Q: What does r2SCAN on r2SCAN+rVV10 geometries give for a Pca2_1 HfO₂ (100) slab in vacuum (6 cation layers) (polar axis: c, supercell: 1×2 (51 Å²), surfaces: bare, defects per supercell: 2 In_Hf + 1 V_O, dopant position: second cation layer) (remark: the same calculation in r2SCAN+rVV10 missed its lab check; the doped film is only metastable with the dopants in the middle; includes a rearrangement of a face with the dopants in the middle)?
A: The segregation energy of In from the film's middle, negative if favorable is -0.139 eV per In.

Task: estimate the r2SCAN on r2SCAN+rVV10 geometries result for a free-standing (001) film of 6 cation layers cut from polar orthorhombic (Pca21) ZrO2 (polar axis c, 1×2 cell, with 2 × (OH⁻ added on the positive face and H⁺ added on the negative face), doped with 2 In for Zr and 1 O vacancy per 53 Å² cell, dopants in the outermost cation layer at the polarization's negative face) (remark: the same calculation in r2SCAN+rVV10 missed its lab check; includes a rearrangement of a face with the dopants in the middle).
Answer: segregation energy of In from the film's middle, negative if favorable -0.310 eV per In